Task: estimate the LAK on r2SCAN geometries result for an O atom (bonded to 3 In and 1 Zn; 2.65 Å from the defect) at an O vacancy holding two H (charge +2; as one H on metal and a hydroxyl; the missing O was bonded to 3 In and 1 Ga; nearest metals Ga at 1.8 Å, In at 2.3 Å, In at 2.5 Å, In at 2.5 Å and Ga at 3.6 Å) in amorphous In-Ga-Zn-O (In:Ga:Zn = 2:1:2) (remark: such values missed their lab check; a learned potential made the glass).
Answer: ¹⁷O quadrupolar coupling constant C_Q -1.49 MHz

Q: What does HSE06 on r2SCAN geometries give for an O atom (bonded to 2 In and 2 Zn at 2.03 to 2.21 Å) in amorphous InGaZnO<sub>4</sub> generated with a cooling rate of 3 K/ps (defect-free, quenched sample 5) (remark: such values missed their lab check; a learned potential made the glass)?
A: The ¹⁷O quadrupolar coupling constant C_Q is 3.37 MHz.

Task: estimate the DFT (r2SCAN) result for an O atom (bonded to 3 In at 2.04 to 2.25 Å) in amorphous ternary oxide containing indium and gallium in a mole ratio of 3 to 1 (defect-free, quenched sample 4) (remark: such values missed their lab check; a learned potential made the glass).
Answer: ¹⁷O quadrupolar coupling constant C_Q 5.57 MHz and asymmetry parameter of the nuclear quadrupole interaction 0.12

Q: What does HSE06 on r2SCAN geometries give for an O atom (bonded to 3 In; 3.71 Å from the defect) at an O vacancy (charge 0; the missing O was bonded to 1 In, 1 Ga and 1 Zn; nearest metals Ga at 1.6 Å, Zn at 1.7 Å, In at 2.3 Å, In at 3.0 Å and Zn at 3.1 Å) in amorphous In-Ga-Zn-O (In:Ga:Zn = 4:2:3) (remark: such values missed their lab check; a learned potential made the glass)?
A: The ¹⁷O quadrupolar coupling constant C_Q is 4.52 MHz.

Q: What does DFT (r2SCAN) give for an O atom (bonded to 2 In and 1 Ga; 3.68 Å from the defect) at interstitial H (charge -1; as H on metal; nearest metals Zn at 1.6 Å, Zn at 1.9 Å, Zn at 2.8 Å, Zn at 3.0 Å and In at 3.1 Å) in amorphous In-Ga-Zn-O (In:Ga:Zn = 2:1:3) (remark: such values missed their lab check; a learned potential made the glass; the structure isn't a minimum in HSE06; usually not the lowest form at this charge)?
A: The ¹⁷O quadrupolar coupling constant C_Q is 4.58 MHz and the asymmetry parameter of the nuclear quadrupole interaction is 0.60.

Task: estimate the LAK on r2SCAN geometries result for an O atom (bonded to 4 In; 3.57 Å from the defect) at an O vacancy holding one H (charge +1; as H on metal; the missing O was bonded to 2 In and 2 Ga; nearest metals Ga at 2.1 Å, In at 2.2 Å, In at 2.2 Å, Ga at 2.4 Å and In at 3.5 Å) in amorphous In-Ga-Zn-O (In:Ga:Zn = 3:2:1) (remark: such values missed their lab check; a learned potential made the glass).
Answer: ¹⁷O quadrupolar coupling constant C_Q 2.76 MHz

Task: estimate the LAK on r2SCAN geometries result for an O atom (bonded to 1 In and 2 Ga at 1.84 to 2.16 Å) in amorphous In-Ga-Zn-O (In:Ga:Zn = 1:3:2) (defect-free, quenched sample 4) (remark: such values missed their lab check; a learned potential made the glass).
Answer: ¹⁷O quadrupolar coupling constant C_Q 5.08 MHz

Q: What does HSE06 on r2SCAN geometries give for an O atom (bonded to 1 In, 1 Ga and 1 Zn; 3.23 Å from the defect) at an O vacancy (charge +2; the missing O was bonded to 3 In; nearest metals In at 2.3 Å, In at 2.5 Å, In at 2.7 Å, Ga at 3.3 Å and Ga at 3.9 Å) in amorphous In-Ga-Zn-O (In:Ga:Zn = 1:2:1) (remark: such values missed their lab check; a learned potential made the glass)?
A: The ¹⁷O quadrupolar coupling constant C_Q is 5.63 MHz.

Q: What does HSE06 on r2SCAN geometries give for an O atom (bonded to 1 In, 1 Ga and 1 Zn at 1.79 to 2.07 Å) in amorphous In-Ga-Zn oxide (In:Ga:Zn = 5:1:6) (defect-free, quenched sample 3) (remark: such values missed their lab check; a learned potential made the glass)?
A: The ¹⁷O quadrupolar coupling constant C_Q is 5.97 MHz.

Q: What does LAK on r2SCAN geometries give for an O atom (bonded to 3 In and 1 Zn at 2.03 to 2.17 Å) in amorphous In-Ga-Zn oxide (In:Ga:Zn = 10:1:1) (defect-free, quenched sample 3) (remark: such values missed their lab check; a learned potential made the glass)?
A: The ¹⁷O quadrupolar coupling constant C_Q is 2.69 MHz.

Q: What does LAK on r2SCAN geometries give for an O atom (bonded to 1 In, 1 Ga and 1 Zn; 3.43 Å from the defect) at interstitial H (charge -1; as H on metal; nearest metals In at 1.7 Å, In at 2.1 Å, Zn at 2.5 Å, In at 3.2 Å and In at 3.4 Å) in amorphous In-Ga-Zn-O (In:Ga:Zn = 2:1:1) (remark: such values missed their lab check; a learned potential made the glass; usually not the lowest form at this charge; includes a lasting rearrangement of the glass; the sign means little, as η is near 1)?
A: The ¹⁷O quadrupolar coupling constant C_Q is 3.67 MHz.

Task: estimate the LAK on r2SCAN geometries result for an O atom (bonded to 3 In; to 4 In without the defect; 2.73 Å from the defect) at interstitial H (charge -1; as a hydroxyl; nearest metals In at 2.6 Å, In at 2.7 Å, In at 2.8 Å, In at 2.9 Å and In at 3.0 Å) in In<sub>2</sub>O<sub>3</sub> (amorphous) (remark: such values missed their lab check; a learned potential made the glass; metals trap two of the electrons, and in HSE06 such forms are almost never as stable as charge +1; includes a lasting rearrangement of the glass).
Answer: ¹⁷O quadrupolar coupling constant C_Q 5.09 MHz

Q: What does DFT (r2SCAN) give for an O atom (bonded to 2 In, 1 Ga and 1 Zn; 2.89 Å from the defect) at interstitial H (charge -1; as H on metal; nearest metals Zn at 1.6 Å, In at 2.3 Å, In at 2.6 Å, Ga at 3.4 Å and In at 3.6 Å) in amorphous In-Ga-Zn-O (In:Ga:Zn = 2:2:1) (remark: such values missed their lab check; a learned potential made the glass; usually not the lowest form at this charge; the sign means little, as η is near 1)?
A: The ¹⁷O quadrupolar coupling constant C_Q is 1.85 MHz and the asymmetry parameter of the nuclear quadrupole interaction is 0.90.

Task: estimate the DFT (r2SCAN) result for an O atom (bonded to 3 In and 1 Ga at 1.91 to 2.27 Å) in amorphous In-Ga oxide (In:Ga = 1:1) (defect-free, quenched sample 2) (remark: such values missed their lab check; a learned potential made the glass).
Answer: ¹⁷O quadrupolar coupling constant C_Q -0.95 MHz and asymmetry parameter of the nuclear quadrupole interaction 0.42

Task: estimate the r2SCAN with semicore states result for an O atom (bonded to 1 Ga and 3 Zn at 1.86 to 1.99 Å) in amorphous Ga-Zn oxide (Ga:Zn = 1:2) (defect-free, quenched sample 1) (remark: such values missed their lab check; a learned potential made the glass; the sign means little, as η is near 1).
Answer: ¹⁷O quadrupolar coupling constant C_Q -2.40 MHz

Task: estimate the HSE06 on r2SCAN geometries result for an O atom (bonded to 4 In; 2.73 Å from the defect) at an O vacancy holding two H (charge 0; as two H on metals; the missing O was bonded to 1 In and 3 Zn; nearest metals Zn at 1.9 Å, Zn at 2.1 Å, In at 2.1 Å, Zn at 2.8 Å and Zn at 3.3 Å) in amorphous In-Ga-Zn-O (In:Ga:Zn = 3:1:1) (remark: such values missed their lab check; a learned potential made the glass; the sign means little, as η is near 1).
Answer: ¹⁷O quadrupolar coupling constant C_Q -3.11 MHz